Computed values

We ran scalar-relativistic CCSD(T) on a two-atom system of uncharged O and Ne in free space (zero of energy at infinitely separated atoms, lowest electronic state obtained) (remark: not checked against measurements) and found that its E_int at R = 0.07 Å is 10410.2 eV, its E_int at R = 0.1 Å is 6187.5 eV, its E_int at R = 0.125 Å is 4336.1 eV, its E_int at R = 0.15 Å is 3187.3 eV, its E_int at R = 0.2 Å is 1919.7 eV and its E_int at R = 0.25 Å is 1262.9 eV.
When a Zn atom (bonded to 5 O; 2.84 Å from the defect) at interstitial H (charge -1; as H on metal; nearest metals Zn at 1.6 Å, Ga at 2.0 Å, Zn at 2.2 Å, Zn at 2.8 Å and Ga at 2.9 Å) in a-InGaZnO4 cooled at a rate of 3 × 10¹² K/s is calculated with r2SCAN (remark: not checked against measurements; a learned potential made the glass; usually not the lowest form at this charge; without the cell's charged background, about 0.2 eV higher per unit of positive charge; with the core hole its sign may differ), the initial-state Zn 1s core-level shift (CLS) from the mean Zn binding energy in the defect-free film is 0.04 eV and the Zn 1s binding energy shift in the initial-state approximation, relative to the same atom without the defect is 0.10 eV.
We ran r2SCAN on Ru on Al's site in Al3Zr (I4/mmm) (the 4d Al site, D023 structure) and found that its defect relaxation volume (200-site supercell) is -2.1 Å3, its d_min(defect–Al) is 2.74 Å and its Q_Bader(Ru), defect atom is -2.46 e.
When interstitial hydrogen diffusion in CNTi2 (I41/amd, #141) (excluding tunneling effects, slowest principal axis of D, parallel to the (001) plane) is calculated with r²SCAN+rVV10 + harmonic transition-state theory on rescaled r²SCAN geometries and vibrations (remark: not checked against measurements; most of the impurity would be trapped at vacancies, so a measured diffusivity would be lower), the base-10 logarithm of the diffusivity D (m²/s) at 100 °C is -12.8, the base-10 logarithm of the diffusivity D (m²/s) at 400 °C is -10.1, the base-10 logarithm of the diffusivity D (m²/s) at 800 °C is -8.9, the Arrhenius activation energy Ea of diffusion at 400 °C is 0.44 eV and the log₁₀ of the diffusivity prefactor in m²/s at 400 °C is -6.8.
We ran rev-vdW-DF2//r²SCAN+rVV10 on ZnMe2 adsorbed on fluorinated α-Al2O3(0001), with 15.3 bridging F per nm² (molecular adsorption, coverage 0.73 nm⁻²) (remark: not checked against measurements) and found that its adsorption energy, defined as E(adsorbate/surface) − E(surface) − E(free adsorbate) is -0.23 eV.
When an O atom (bonded to 2 Hf at 2.05 to 2.12 Å and 2 Ta at 2.27 to 2.49 Å; 1.8 Å into the monoclinic HfO2(001) from the electrode's outer plane) in a stack of monoclinic HfO2(001) between TaN(001) electrodes is calculated with LAK ΔSCF on r²SCAN geometries (remark: atoms' shifts narrowly missed their lab check; one small model of the interface; the stack has a lower, rebuilt form; the oxide's binding energies are probably too high), the O 1s binding energy relative to the Fermi level, calibrated to one measured line is 531.42 eV.
When ruthenium metal (P63/mmc, #194) ([2-1-10] compression with full transverse and shear relaxation) is calculated with r2SCAN (remark: past the first instability in r2SCAN), the transverse strain ε_[0001] under an applied compressive strain of 18% is 8.0 %.
We ran rev-vdW-DF2 on the reaction HCN* → CN* + H* on Al/Sc-terminated Al3Sc(111) and found that its C–H distance in the transition state, breaking bond is 1.49 Å, its TS imaginary mode frequency with a frozen slab (absolute value) is 883 cm^-1, its transition-state net Bader charge of the adsorbate is -1.91 e and its ZPE difference between transition state and initial state is -0.14 eV.
We ran PBEsol on antipolar orthorhombic (Pbca) Hf0.5Zr0.5O2 with La on 12.5% of the cation sites and Nb on 12.5% of the cation sites (stress-free, one quasi-random Hf12Zr12La4Nb4O64 cell) (remark: not checked against measurements) and found that its ΔE vs. Pca2_1 is -2.1 meV per formula unit.
We ran HSE06 on r²SCAN geometries on an O atom (bonded to 1 Ga and 2 Zn at 1.82 to 2.00 Å) in amorphous In-Ga-Zn oxide (In:Ga:Zn = 2:1:1) (defect-free, quenched sample 1) (remark: such values missed their lab check; a learned potential made the glass) and found that its ¹⁷O quadrupolar coupling constant C_Q is -4.91 MHz.
We ran r²SCAN+rVV10 on iPrOH adsorbed on bare Cu(111) (molecular adsorption, coverage 1.14 nm⁻²) and found that its substrate deformation energy E_def,sub is 0.04 eV, its ΔE_def of the adsorbate is 0.03 eV, its interaction energy of adsorbate and substrate frozen in their adsorbed geometries is -0.78 eV and its E_ads,nl (nonlocal dispersion part of the adsorption energy) is -0.32 eV.
When the vapor-phase conversion of NbF5 and SiH3 into NbF4 and SiH3F by an abstraction mechanism is calculated with ωB97X-D3(BJ), the S(products) − S(reactants) at 298 K and 1 bar is 14.7 J/(mol K) and the vibrational zero-point term in ΔrH is 7.7 kJ mol⁻¹.
When the gas-phase reaction TaO(OiPr)3 → TaO(OH)(OiPr)2 + propene is calculated with ωB97M(2)//PBE0-D3(BJ) (remark: not checked against measurements), the enthalpy of activation, ΔH‡, at T = 298 K for one step is 241.7 kJ mol⁻¹.
When the gas-phase dissociative ionization e⁻ + C6H5Br → C6H4Br⁺ (SMILES Brc1[c]cccc1) + H + 2 e⁻ (parent molecule: bromobenzene) is calculated with CCSD(T)//ωB97X-D3(BJ), the thermochemical threshold at 0 K is 13.42 eV.
We ran r2SCAN on the polar orthorhombic Pca21 phase of ZrO2 in which lanthanum replaces 6.25% of the cations, filling consecutive cation planes normal to c one at a time, and 1.56% of the oxygen atoms are removed for charge balance (σ = 0, Zr30La2O63 supercell) (remark: not checked against measurements) and found that its B_VRH is 186 GPa and its GH is 95 GPa.
We ran PBEsol on rescaled r²SCAN geometries on a free-standing (110) slab, 0.68 nm thick, of iridium (Fm-3m, #225) (5-atomic-layer slab, ordered F adsorption on the top side at a coverage of 9.5 × 10¹⁴ atoms/cm²) (remark: not checked against measurements) and found that its [E(slab + n F) − E(slab) − (n/2) E(F2)]/n without ZPE is -2.88 eV.
We ran r²SCAN-D4/SMD//B3LYP-D4 on attack by two HF(aq) on the SiN_x model cluster Si(NH2)3-NH2 with rupture of the Si–N bond (3 additional explicit water molecules, 1 M preassociated etchant, associative pathway) (remark: this method missed its lab check; the change with temperature is unreliable; ωB97M-V's Si-N barriers are far below those from measured etch rates) and found that its log10 of the Eyring rate constant per bond (s⁻¹) at 80 °C and 1 M preassociated etchant is 6.7.
We ran HSE06 ΔSCF on r²SCAN geometries on an In atom (with a share of the trapped electrons; neighbours O at 2.12, 2.17, 2.17, 2.33 and 2.47 Å; nearest metal In at 3.16 Å; 2.07 Å from the defect) at an O vacancy (charge 0; the missing O was bonded to 3 In and 1 Zn; nearest metals In at 1.7 Å, In at 2.1 Å, Zn at 2.3 Å, In at 2.4 Å and Zn at 3.3 Å) in amorphous 4:1:1 indium-gallium-zinc oxide (remark: not checked against measurements; a learned potential made the glass; it may ionize in a larger cell) and found that its EB(In 3d) − ⟨EB(In 3d, defect-free film)⟩ is -0.10 eV.
We ran ωB97M-V/SMD//B3LYP-D4 on the reaction HCl + InCl2(PH2)(H2O) → PH3 + InCl3(H2O) in aqueous solution (undissociated solutes at 1 mol L⁻¹ in pure water, no explicit solvent molecules) (remark: checked against only a few measurements) and found that its Gibbs free energy of reaction at 25 °C is -50.0 kJ mol⁻¹ and its electronic energy difference ΔEel (products minus reactants) is -50.1 kJ mol⁻¹.
We ran r²SCAN + defect scattering theory on interstitial S in Mo (Im-3m) and found that its residual resistivity increase per at.% of defects, dilute limit is 11.4 μΩ cm per at.%.
When the reaction Si-O + H2O → Si-OH + H-O of one molecule with one Si-O bond in low-density amorphous form of SiO2 (min. found across such bonds) is calculated with r²SCAN on r²SCAN+rVV10 geometries (remark: barely checked against measurements; the glass is a bond-switching model; probably about 0.2 eV too low, to judge by coupled cluster on molecules), the barrier height ΔE‡ relative to the infinitely separated molecule and glass is 0.56 eV.
We ran transition-state theory on optB88-vdW//r²SCAN+rVV10 on the reaction HfCp2Cl2 → Hf(C5H5)2Cl* + Cl* (HfCp2Cl2 = dichlorobis(cyclopentadienyl)hafnium) on clean Pt(111) surface (1.07 nm² surface unit cell, gas-phase pressure of 10 Pa) (remark: r2SCAN+rVV10 missed its lab check on sticking probabilities; a lower, reacted state exists; its electronic state is in doubt; the product can fall back, so it assumes a further step that takes 1 s; the saddle covers only part of the step; the saddle may be that of another motion) and found that its lg(r_net / s⁻¹) per site, competing pathways excluded, T = 150 °C is -2.4, its lg(r_net / s⁻¹) per site, competing pathways excluded, T = 250 °C is -3.9, its lg(r_net / s⁻¹) per site, competing pathways excluded, T = 350 °C is -5.4 and its lg(r_net / s⁻¹) per site, competing pathways excluded, T = 450 °C is -6.6.
When bismuth on a nitrogen site at an I2-type (0001) stacking fault in gallium(III) nitride (P63mc, #186) (in the q = 0 charge state) is calculated with PBEsol on r²SCAN geometries (remark: not checked against measurements), the segregation energy at the site closest to the fault plane (negative = bound) is -0.100 eV.
When the reaction O-H* + HfCp2Me2 → O-Hf(C5H5)2Me* + CH4 (HfCp2Me2 = bis(cyclopentadienyl)dimethylhafnium) on hydroxylated m-ZrO2(-111) with 4.5 bridging OH/nm² (in-plane cell area 1.33 nm²) is calculated with r²SCAN+rVV10, the Hf–O bond length of the newly formed bond in the product is 1.93 Å.
We ran r²SCAN+rVV10 on rescaled rev-vdW-DF2 geometries on Si in place of one Ti atom 3.8 Å below the Si/Ti-terminated Ti5Si3(0001) surface (remark: the same calculation in rev-vdW-DF2 missed its lab check on pure metals; the slab may have a lower magnetic state) and found that its substitutional formation energy E_form (Si supplied by solid silicon, Ti removed to solid titanium) is 1.83 eV.
When the gas-phase dissociation Me2SO⁺ → CH3S(O)CH2 + H⁺ (parent molecule: dimethyl sulfoxide) is calculated with ωB97M-V//ωB97X-D3(BJ) (remark: not checked against measurements), the dissociation energy at 0 K is 9.05 eV.
When the gas-phase dissociative ionization e⁻ + Si(nPr)F2 → SiF2 + nPr⁺ (rearranged) + 2 e⁻ is calculated with PBE0-D3(BJ)//ωB97X-D3(BJ) (remark: not checked against measurements), the thermochemical threshold at 0 K is 8.97 eV.
When iron on a hafnium site at an I2-type (0001) stacking fault in hafnium metal (P63/mmc, #194) is calculated with PBEsol on r²SCAN geometries (remark: not checked against measurements), the segregation energy at the site closest to the fault plane (negative = bound) is -0.152 eV.
When vacancy-assisted diffusion of substitutional aluminum on gold sites in gold (path: the lowest for long-range travel) is calculated with RPBE (remark: a rival form or path lies close; the same calculation in PBEsol missed its lab check), the lowest principal component of the activation elastic dipole tensor, transition state minus the orientation average of the ground state (positive if the crystal expands) is 0.9 eV, the middle eigenvalue of ΔP = P_saddle − ⟨P_ground state⟩, with ⟨ ⟩ the average over orientations (positive for lattice expansion) is 3.1 eV and the ΔP_max, largest principal elastic dipole of the transition state after subtracting the orientation-averaged ground-state dipole (positive for dilatation of the crystal) is 4.1 eV.
We ran r2SCAN on an O atom (bonded to 3 In and 1 Ga; 3.73 Å from the defect) at an O vacancy holding one H (charge +1; as H on metal; the missing O was bonded to 3 In and 1 Ga; nearest metals Ga at 2.0 Å, In at 2.3 Å, In at 2.4 Å, In at 2.5 Å and In at 2.9 Å) in amorphous 3:1:1 indium-gallium-zinc oxide (remark: not checked against measurements; a learned potential made the glass; without the cell's charged background, about 0.2 eV higher per unit of positive charge; with the core hole its sign may differ) and found that its initial-state O 1s core-level shift (CLS) from the mean O binding energy in the defect-free film is 0.62 eV and its O 1s binding energy shift in the initial-state approximation, relative to the same atom without the defect is 0.20 eV.
When R3m-structured InGaZnO4 with 7.7×10²⁰ Ti atoms per cubic centimeter in place of 6.25% of its In atoms (host crystal with unmixed Ga and Zn layers at its undoped r2SCAN lattice constants, regularly spaced neutral dopants, without spin-orbit effects) is calculated with LAK on r²SCAN geometries (remark: not checked against measurements; one dopant per cell can't show mixed charge states; dopant states pin the Fermi level, so the carrier count is an estimate), the number of free electrons per dopant atom is 0.87.
When the gas-phase reaction CH3CH(OH)CH2NCH2 → CH3CHCHNCH2 + H2O is calculated with ωB97M(2)//PBE0-D3(BJ) (remark: not checked against measurements), the heat of reaction, ΔH, at 298 K is 43.6 kJ mol⁻¹.